{"compound": "triclinic YLu7Gd8O24", "space_group": "P-1, #2", "method": "r²SCAN", "rigidity modulus [GPa]": 72, "Young's modulus [GPa]": 188}
{"compound": "hexagonal Ti2P", "space_group": "P-62m, #189", "method": "r²SCAN", "rigidity modulus [GPa]": 94, "Young's modulus [GPa]": 238}